Calculated properties

At the RPBE at r2SCAN's lattice level, C on P's site next to Sn on In's site in zinc-blende InP (F-43m) (charge 0, C3v symmetry) shows a C-Sn bond distance at the defect in the 64-site cell with one k-point of 2.202 Å.